Task: estimate the MACE-MPA-0 (machine-learned potential) result for NiAs-type IrSn (P63/mmc) (+0.5% biaxial strain in the (11-20) plane).
Answer: lowest zone-center optical phonon frequency (negative if imaginary) 93.68 cm-1

Task: estimate the PET-OMAD-S (machine-learned potential) result for B2Ga3P3Sb2 (R3m) ((0001) plane strained biaxially by +1%, remaining dimensions unchanged).
Answer: energy relative to the unstrained structure 2.126 meV atom⁻¹ and mean in-plane normal stress in the tension-positive convention 1.760 GPa

Measurements on Au2Mn (CaC2 type, I4/mmm) find an ordered moment of 3 μB (for Mn).
Task: estimate the BEEF-vdW result for Au2Mn (C2/m).
Answer: DOS near EF (about ±0.4 eV) 0.367 states/eV per atom, spin polarization near EF -16.74 % and highest spin moment of any atom 3.985 μ_B

Task: estimate the PBEsol result for monoclinic fergusonite LuNbO4 (under biaxial strain of +1% in the (001) plane).
Answer: volume 11.8 Å³/atom

As measured, Ca3Bi2 (P-3m1) has a formation enthalpy of -448 kJ/mol, or -0.928 eV/atom (La2O3 type (D5_2), 298 K).
Task: estimate the r2SCAN result for Ca3Bi2 (P-3m1) (remark: doubtful: it relaxed to a cell whose proportions differ from the given one's by over 8%).
Answer: ΔEf -1.03 eV per atom

Q: What does LDA give for inverse Heusler Mn2RuSn (F-43m) (-0.5% biaxial strain in the (111) plane)?
A: The DOS near EF (about ±0.2 eV) is 1.597 states/eV per atom, the average Fermi velocity is 1.405 10⁵ m/s, the spin polarization near EF is -24.75 % and the highest spin moment of any atom is 3.108 μ_B.

Task: estimate the PBEsol result for AlGaSe5 (I-4) (remark: without LO-TO splitting).
Answer: ω_max(Γ) 370 cm-1

Q: What does HSE06 give for SrAlAgSn2 (I-4m2)?
A: The calculated electronic band gap is 0.00 eV.

Task: estimate the r2SCAN+D4 result for dolomite-type CdMgC2O6 (R-3).
Answer: lowest zone-center optical phonon frequency (negative if imaginary) 135.4 cm-1, ε∞ (isotropic average) 2.933, long-wavelength index of refraction (isotropic average) 1.713 and extraordinary minus ordinary refractive index -0.205

Task: estimate the PBEsol result for AsN2SbV4 (P-6m2).
Answer: lowest zone-center optical phonon frequency (negative if imaginary) 87.60 cm-1, basal-plane resistivity due to electron-phonon scattering at 300 K 68.77 μΩ·cm, phonon-limited electrical resistivity ρc at 300 K 66.19 μΩ·cm, electron-phonon coupling strength λ 0.829 and mean free path of electrons at 300 K 1.776 nm

Task: estimate the PBEsol result for BrF2Rb (P6_3/mmc) (under biaxial strain of +1% in the (0001) plane) (remark: without LO-TO splitting).
Answer: ω_max(Γ) 507 cm-1

Task: estimate the PET-OMAD-S (machine-learned potential) result for ZrIn2Ga (P4/mmm).
Answer: volume 20.1 Å³/atom